Computed values

We ran a mean-field microkinetic model on optB88-vdW//rev-vdW-DF2 (worse than guessing on published processes) on thermal ALD of Ni on Ni(111) from NiCp(NO), then H2O2 (doses: 10 Pa for 2 s then 100 Pa for 10 s, with 5 s purges) (remark: this model missed its lab check; the model has no sink for the precursor's carbon, so any that stays limits growth) and found that its lowest temperature of the ALD window (scanned from 50 to 400 °C) is 275 °C.
We ran a mean-field microkinetic model on rev-vdW-DF2 (worse than guessing on published processes) on thermal-mode ALD Ru on Ru(10-11) (precursor: Ru(CH2C(CH3)C(CH3)CH2)(CO)3, co-reactant: N2H4) (doses: 10 Pa for 2 s then 100 Pa for 10 s, with 5 s purges, dmbd: 2,3-dimethylbutadiene) (remark: this model missed its lab check; the precursor already loosens a ligand as it lands; the model has no sink for the precursor's carbon, so any that stays limits growth; rests on which adsorbates are assumed to crowd each other; the precursor may go on decomposing, so the real window may end far lower; the film may be impure) and found that its lowest temperature of the ALD window (scanned from 50 to 400 °C) is 350 °C.
When the thermal ALD recipe for Co on Co(0001) (Co(acac)2 dose, purge, H2O dose, purge) (doses: 10 Pa for 2 s then 100 Pa for 10 s, with 5 s purges, acac: acetylacetonate) is calculated with a mean-field microkinetic model on r2SCAN+rVV10//rev-vdW-DF2 (worse than guessing on published processes) (remark: this model missed its lab check; the model has no sink for the precursor's carbon, so any that stays limits growth; the precursor may be bound too weakly, as this method favours another spin; saturation is unsure, as dense layers rebuild the surface), the lowest temperature of the ALD window (scanned from 50 to 400 °C) is 325 °C.
We ran a mean-field microkinetic model on r2SCAN+rVV10//rev-vdW-DF2 (worse than guessing on published processes) on ABC-type thermal ALD of Cu on Cu(111) (A = Cu(acac)2, B = NH3, C = H2) (doses: 10 Pa for 2 s then 100 Pa for 10 s then 100 Pa for 10 s, with 5 s purges, acac: acetylacetonate) (remark: this model missed its lab check; the precursor already loosens a ligand as it lands; the model has no sink for the precursor's carbon, so any that stays limits growth) and found that its lowest temperature of the ALD window (scanned from 50 to 400 °C) is 100 °C.
We ran a mean-field microkinetic model on rev-vdW-DF2 (worse than guessing on published processes) on thermal ALD of Pt on Pt(111) from Pt(MeCp)(CH3)3, then O3, then H2 (doses: 10 Pa for 2 s then 100 Pa for 10 s then 100 Pa for 10 s, with 5 s purges) (remark: this model missed its lab check; the model has no sink for the precursor's carbon, so any that stays limits growth; the precursor may go on decomposing, so the real window may end far lower; the film may be impure) and found that its lowest temperature of the ALD window (scanned from 50 to 400 °C) is 50 °C.
We ran a mean-field microkinetic model on rev-vdW-DF2 (worse than guessing on published processes) on the three-pulse thermal ALD process for IrAl with IrF6 first, AlI3 second and H2 third on Al- and Ir-co-terminated IrAl(110) (doses: 10 Pa for 2 s then 100 Pa for 10 s then 100 Pa for 10 s, with 5 s purges) (remark: this model missed its lab check; the window may not be saturated; saturation is unsure, as dense layers rebuild the surface; the precursor may go on decomposing, so the real window may end far lower; the film may be impure; by-products leave only because the model's crowding weakens their binding; near this end, the outcome rests on a by-product's vapour pressure, which is very unsure; near this end, the cycles swing, perhaps falsely, and their mean is taken) and found that its lowest temperature of the ALD window (scanned from 50 to 400 °C) is 375 °C.
We ran a mean-field microkinetic model on r2SCAN+rVV10//rev-vdW-DF2 (worse than guessing on published processes) on the WF6/SiH4 thermal ALD process for W on W(110) (doses: 10 Pa for 2 s then 100 Pa for 10 s, with 5 s purges) (remark: this model missed its lab check; some by-products' volatility is assumed) and found that its lowest temperature of the ALD window (scanned from 50 to 400 °C) is 200 °C and its highest temperature of the ALD window (scanned from 50 to 400 °C) is 400 °C.
When CoSi2 thermal ALD (Co(TMEDA)Cl2 → Si2H6) on Co/Si-terminated CoSi2(110) (doses: 10 Pa for 2 s then 100 Pa for 10 s, with 5 s purges, tmeda: tetramethylethylenediamine) is calculated with a mean-field microkinetic model on optB88-vdW//rev-vdW-DF2 (worse than guessing on published processes) (remark: this model missed its lab check; growth from the precursor alone may be false; the model has no sink for the precursor's carbon, so any that stays limits growth; some by-products' volatility is assumed; saturation is unsure, as dense layers rebuild the surface; a dose's limit may be the assumed depth at some temperatures), the lowest temperature of the ALD window (scanned from 50 to 400 °C) is 325 °C.
We ran a mean-field microkinetic model on rev-vdW-DF2 (worse than guessing on published processes) on ABC-type thermal ALD of Ir on Ir(211) (A = Ir(acac)3, B = O2, C = H2) (doses: 10 Pa for 2 s then 100 Pa for 10 s then 100 Pa for 10 s, with 5 s purges, acac: acetylacetonate) (remark: this model missed its lab check; every site acts as a step edge in the model; the model has no sink for the precursor's carbon, so any that stays limits growth; the precursor may go on decomposing, so the real window may end far lower; the film may be impure) and found that its lowest temperature of the ALD window (scanned from 50 to 400 °C) is 125 °C.
We ran a mean-field microkinetic model on r2SCAN+rVV10//rev-vdW-DF2 (worse than guessing on published processes) on thermal ALD of RhSi on Si-terminated MnP-type RhSi(011) (axes b < a < c) from Rh(CH2CHCH2)3, then SiH4 (doses: 10 Pa for 2 s then 100 Pa for 10 s, with 5 s purges) (remark: this model missed its lab check; growth from the precursor alone may be false; the precursor already loosens a ligand as it lands; the model has no sink for the precursor's carbon, so any that stays limits growth; near this end, the deposit may be partly another silicide or the metal) and found that its lowest temperature of the ALD window (scanned from 50 to 400 °C) is 100 °C.
We ran a mean-field microkinetic model on RPBE//rev-vdW-DF2 (worse than guessing on published processes) on thermal ALD of Rh on Rh(100) from RhCp(CO)2, then O2, then H2 (doses: 10 Pa for 2 s then 100 Pa for 10 s then 100 Pa for 10 s, with 5 s purges) (remark: this model missed its lab check; the precursor already loosens a ligand as it lands; the model has no sink for the precursor's carbon, so any that stays limits growth; saturation is unsure, as dense layers rebuild the surface) and found that its lowest temperature of the ALD window (scanned from 50 to 400 °C) is 125 °C.